First-principles data

| crystal | functional | remark | forward activation energy from the local minimum immediately preceding the transition state [eV] | reverse barrier from the local minimum just after the transition state [eV] |
|---|---|---|---|---|
| reaction Mo(NH2)(OH)* + H* → Mo(NH2)* + H2O* on β-Mo2N(001) | non-spin-polarized r2SCAN+rVV10//rev-vdW-DF2 in VASP | the same calculation in rev-vdW-DF2 missed its lab check; these minima needn't be the lowest | 1.429 | 0.572 |
| CHCHO* → HCO* + CH* on Ru(0001) | non-spin-polarized r2SCAN+rVV10//rev-vdW-DF2 | the same calculation in rev-vdW-DF2 missed its lab check; these minima needn't be the lowest | 0.393 | 0.665 |